Computed values

compound & case & theory & remark & shift of the top interface's electron barrier from the unmodified interface's [eV] \\
\hline
wurtzite Al$_{0.67}$Sc$_{0.33}$N(0001) film sandwiched between two Pt(111) electrodes under short-circuit boundary conditions & t = 8 cation planes, chain-ordered alloy with zigzag chains of the less abundant cation, fcc Pt lattice-matched to the film by strain, abrupt single-domain model, 1 ML Mo replacing the outermost electrode plane at the top interface, P toward the top interface & LDA on r2SCAN+rVV10 geometries & not checked against measurements; an electrode reconstructed & -0.67 \\
wurtzite-type Al$_{0.67}$Sc$_{0.33}$N(0001) capacitor with Ti-terminated TiN(111) electrodes at zero bias & 8 cation planes thick, ordered alloy with zigzag chains of the minority cation, rock-salt TiN strained to the film, abrupt single-domain model, Ta replacing the metal in the electrode's first plane at the top interface, P pointing away from the top interface & PBEsol on r2SCAN+rVV10 geometries & not checked against measurements; the electrode is strained by up to 5.6%; an electrode reconstructed & -0.04 \\
wurtzite Al$_{0.67}$Sc$_{0.33}$N(0001) film sandwiched between two Mo(110) electrodes under short-circuit boundary conditions & 8 cation planes thick, ordered alloy with zigzag chains of the rarer cation, bcc Mo strained to fit the film, abrupt single-domain model, with Pt in place of the metal of the electrode's first plane at its top interface, polarized toward the top interface & PBEsol on r2SCAN+rVV10 geometries & not checked against measurements; an electrode reconstructed & 0.18 \\